DFT results

According to PBEsol, B on Ga's site in beta-Ga2O3 [C2/m] (tetrahedral Ga site, neutral, B relaxed off the site) has a distance from B to O (the nearest O among the neighbors of B and of its starting site) of 1.40 Å, a stretching force constant between B and O (the nearest O among the neighbors of B and of its starting site) of 20.1 eV/Å², a distance from B to O (the 2nd to 3rd nearest O among the neighbors of B and of its starting site) of 1.43 Å, a stretching force constant between B and O (the 2nd to 3rd nearest O among the neighbors of B and of its starting site) of 15.8 eV/Å², a distance from B to O (the 4th nearest O among the neighbors of B and of its starting site) of 2.47 Å and a stretching force constant between B and O (the 4th nearest O among the neighbors of B and of its starting site) of -3.2 eV/Å².

At the HSE06 level, a B interstitial defect in rock-salt MgO (net charge +3 e) shows a distance from B to O (the 4 nearest O) of 1.49 Å, a stretching force constant between B and O (the 4 nearest O) of 8.6 eV/Å², a distance from B to Mg (the 4 nearest Mg) of 2.16 Å and a stretching force constant between B and Mg (the 4 nearest Mg) of 8.7 eV/Å².

According to r2SCAN, B at the Be position in wurtzite BeO [P63mc] (relaxed off-site B configuration, -1 charge state) has a distance from B to O (the 4th nearest O among the neighbors of B and of its starting site) of 2.65 Å and a stretching force constant between B and O (the 4th nearest O among the neighbors of B and of its starting site) of -1.0 eV/Å².

According to r2SCAN, B on Zn's site in wurtzite ZnO [P63mc] (charge +1) has a distance from B to O (the nearest O) of 1.53 Å, a stretching force constant between B and O (the nearest O) of 4.5 eV/Å², a distance from B to O (the 2nd to 4th nearest O) of 1.53 Å and a stretching force constant between B and O (the 2nd to 4th nearest O) of 4.2 eV/Å².

According to HSE06, B at the Ga position in rhombohedral ZnInGaO4 [R3m] (ordered model, q = +2, B relaxed off-site) has a distance from B to O (the nearest O among the neighbors of B and of its starting site) of 1.46 Å, a stretching force constant between B and O (the nearest O among the neighbors of B and of its starting site) of 11.7 eV/Å², a distance from B to O (the 2nd nearest O among the neighbors of B and of its starting site) of 1.50 Å, a stretching force constant between B and O (the 2nd nearest O among the neighbors of B and of its starting site) of 10.7 eV/Å², a distance from B to O (the 3rd to 4th nearest O among the neighbors of B and of its starting site) of 1.52 Å and a stretching force constant between B and O (the 3rd to 4th nearest O among the neighbors of B and of its starting site) of 5.4 eV/Å².

At the r2SCAN level, B on In's site in bixbyite In2O3 [Ia-3] (C2-symmetric In site, neutral, B relaxed off the site, like an interstitial beside a vacancy) shows a distance from B to O (the 5th nearest O among the neighbors of B and of its starting site) of 3.11 Å, a stretching force constant between B and O (the 5th nearest O among the neighbors of B and of its starting site) of -0.7 eV/Å², a distance from B to O (the 6th nearest O among the neighbors of B and of its starting site) of 3.35 Å and a stretching force constant between B and O (the 6th nearest O among the neighbors of B and of its starting site) of -0.7 eV/Å².